crystal; system; functional; remark; ⟨Z*aa⟩ of O [e]; site-averaged b-axis Born effective charge of oxygen [e]; mean oxygen Born dynamical charge along c [e]
Ca-doped rock-salt MgO (1 Ca replacing Mg in 16 formula units); stress-free, space group Im-3m, pseudocubic axes a ≤ b ≤ c; PBEsol on r2SCAN+rVV10 geometries; not checked against measurements; -2.00; -2.00; -2.00
(110)-oriented SrTiO₃/BaZrO₃ perovskite superlattice; 1 and 1 cation planes in turn, stress-free, space group Fmm2, pseudocubic axes a ≤ b; PBEsol on r2SCAN+rVV10 geometries; not checked against measurements; -3.00; -3.00; -2.71
Al-doped rutile TiO₂ with 2 Al replacing Ti and 1 O vacancy per 8 formula units; lowest arrangement found, stress-free, space group Cm, the ideal rutile cell's axes a ≤ b; PBEsol on r2SCAN+rVV10 geometries; "not checked against measurements; a lower form of the rutile cell exists"; -2.54; -2.54; -3.02
RP Ca₃Ti₂O₇; (001) film at +2% biaxial strain, space group Cmc21, the ideal Ruddlesden-Popper cell's axes a ≤ b; PBEsol on r2SCAN+rVV10 geometries; not checked against measurements; -2.80; -2.80; -2.75
Ge-substituted rutile TiO₂ (1 Ge_Ti per 8-f.u. cell); (110) film at +2% biaxial strain, space group C2/m, the ideal rutile cell's axes a ≤ b; PBEsol on r2SCAN+rVV10 geometries; "not checked against measurements; for one orientation of the dopants"; -2.87; -2.87; -3.49
MgO/BeO superlattice (rock salt, (001) orientation); 3 and 1 cation planes in turn, stress-free, space group P21, pseudocubic axes a ≤ b; PBEsol on r2SCAN+rVV10 geometries; "not checked against measurements; functionals give different space groups"; -1.90; -1.95; -1.99
perovskite SrTiO3 with 1 Ti vacancy and 2 O vacancies in 8 formula units; lowest arrangement found, stress-free, space group P1, pseudocubic axes a ≤ b ≤ c; PBEsol on r2SCAN+rVV10 geometries; not checked against measurements; -2.86; -2.85; -2.81
MgO/BeO superlattice (rock salt, (110) orientation); 5 and 1 cation planes in turn, stress-free, space group Pm, pseudocubic axes a ≤ b; PBEsol on r2SCAN+rVV10 geometries; not checked against measurements; -1.95; -1.95; -1.94